Calculated properties

compound; symmetry; system; functional; displacement d_max of the most displaced host atom [Å]
Si₆C₅Ge; C222; neutral native C interstitial (Cᵢ), 72-atom cell; r²SCAN; 1.561
Ti6Ga2C; P4/mmm; neutral C interstitial, 36-atom cell; r²SCAN; 0.145
Y₂GeCl₂; R-3m; neutral interstitial H atom (Hᵢ), 35-atom cell; r2SCAN+D3(BJ); 0.120
Sc₂NiIn₈; P4/mmm; neutral interstitial B atom (Bᵢ), 33-atom cell; r²SCAN; 0.306
Au₁₄ZnIn; P4/mmm; neutral native In interstitial (Inᵢ), 32-atom cell; r²SCAN; 1.884
Sc4InC2S; P-6m2; neutral N interstitial, 32-atom cell; r²SCAN; 0.147
rock-salt YP; Fm-3m; neutral H interstitial, 32-atom cell; r²SCAN; 0.071
K₂PdF₆; P-3m1; neutral native Pd interstitial (Pdᵢ), 27-atom cell; r²SCAN; 1.407
Ga₈N₃P₃Sb₂; Pm; neutral native N interstitial (Nᵢ), 32-atom cell; GGA-PBEsol; 1.849
Sr₂TaO₄; I4/mmm; neutral vacant O site (Va_O) (next to 1 Ta), 35-atom cell; GGA-PBEsol; 0.214
HfZr₂TaSe₈; C2/m; neutral native Zr interstitial (Zrᵢ), 24-atom cell; r2SCAN+D3(BJ); 0.356
HfRhAs; Pnma; neutral B interstitial, 24-atom cell; r²SCAN; 0.246